Computed values

With HSE06 on r2SCAN geometries, we obtain for an O atom (bonded to 2 In and 1 Ga; 3.61 Å from the defect) at interstitial H (charge +1; as a hydroxyl; nearest metals In at 2.5 Å, In at 2.6 Å, In at 2.7 Å, Ga at 2.8 Å and Ga at 2.8 Å) in amorphous ternary oxide containing indium and gallium in a mole ratio of 1 to 1 (remark: such values missed their lab check; a learned potential made the glass; includes a lasting rearrangement of the glass) a NQCC C_Q for ¹⁷O of 5.79 MHz.
With HSE06 on r2SCAN geometries, we obtain for an O atom (bonded to 2 Ga and 1 Zn; 2.66 Å from the defect) at interstitial H (charge -1; as a hydroxyl; nearest metals Ga at 2.5 Å, Zn at 2.7 Å, Ga at 2.8 Å, Zn at 2.9 Å and In at 2.9 Å) in amorphous In-Ga-Zn-O (In:Ga:Zn = 1:3:6) (remark: such values missed their lab check; a learned potential made the glass; metals trap two of the electrons, and in HSE06 such forms are almost never as stable as charge +1; includes a lasting rearrangement of the glass) a NQCC C_Q for ¹⁷O of 6.69 MHz.
Calculations on an O atom (bonded to 2 In and 1 Ga; 3.37 Å from the defect) at interstitial H (charge -1; as a hydroxyl; nearest metals Ga at 2.4 Å, Ga at 2.5 Å, In at 2.5 Å, Ga at 3.3 Å and Ga at 3.5 Å) in amorphous In-Ga-Zn-O (In:Ga:Zn = 1:4:1) with HSE06 on r2SCAN geometries (remark: such values missed their lab check; a learned potential made the glass; the structure isn't a minimum in HSE06; metals trap two of the electrons, and in HSE06 such forms are almost never as stable as charge +1; includes a lasting rearrangement of the glass) yield a NQCC C_Q for ¹⁷O of 6.25 MHz.
Calculations on an O atom (bonded to 1 In, 1 Ga and 1 Zn; 3.37 Å from the defect) at interstitial H (charge -1; as a hydroxyl; nearest metals Zn at 2.5 Å, Zn at 2.6 Å, In at 2.8 Å, Ga at 2.9 Å and Zn at 3.1 Å) in amorphous InGaZnO4 of low density (5.24 g/cm³) with r²SCAN (remark: such values missed their lab check; a learned potential made the glass; the structure isn't a minimum in HSE06; metals trap two of the electrons, and in HSE06 such forms are almost never as stable as charge +1) yield a NQCC C_Q for ¹⁷O of -5.29 MHz and an asymmetry η_Q of the quadrupole coupling tensor of 0.65.
With LAK on r2SCAN geometries, we obtain for an O atom (bonded to 2 In and 2 Ga; 3.85 Å from the defect) at an O vacancy holding one H (charge -1; as H on metal; the missing O was bonded to 2 In and 1 Ga; nearest metals Ga at 1.7 Å, In at 1.8 Å, In at 2.2 Å, Ga at 3.1 Å and Ga at 3.4 Å) in amorphous In-Ga-Zn-O (In:Ga:Zn = 3:2:1) (remark: such values missed their lab check; a learned potential made the glass; it may ionize in a larger cell; metals trap two of the electrons, and in HSE06 such forms are almost never as stable as charge +1) a NQCC C_Q for ¹⁷O of -1.96 MHz.
With LAK on r2SCAN geometries, we obtain for an O atom (bonded to 3 Ga; 2.97 Å from the defect) at an O vacancy holding one H (charge +1; as H on metal; the missing O was bonded to 3 Ga; nearest metals Ga at 1.7 Å, Ga at 1.9 Å, Ga at 2.8 Å, Ga at 2.9 Å and Ga at 3.2 Å) in glassy Ga2O3 (remark: such values missed their lab check; a learned potential made the glass) a NQCC C_Q for ¹⁷O of 5.86 MHz.
With HSE06 on r2SCAN geometries, we obtain for an O atom (bonded to 2 Ga and 1 Zn; 3.57 Å from the defect) at interstitial H (charge +1; as a hydroxyl; nearest metals Ga at 2.3 Å, Ga at 2.4 Å, Ga at 2.6 Å, Ga at 3.3 Å and Ga at 3.3 Å) in amorphous ternary oxide containing gallium and zinc in a mole ratio of 2 to 1 (remark: such values missed their lab check; a learned potential made the glass) a NQCC C_Q for ¹⁷O of 5.29 MHz.
With HSE06 on r2SCAN geometries, we obtain for an O atom (bonded to 4 Zn; 2.82 Å from the defect) at an O vacancy (charge 0; the missing O was bonded to 4 Zn; nearest metals Zn at 1.7 Å, Zn at 1.8 Å, Zn at 1.9 Å, Zn at 2.1 Å and Zn at 3.2 Å) in amorphous ternary oxide containing indium and zinc in a mole ratio of 1 to 5 (remark: such values missed their lab check; a learned potential made the glass; it may ionize in a larger cell; the sign means little, as η is near 1) a NQCC C_Q for ¹⁷O of 2.24 MHz.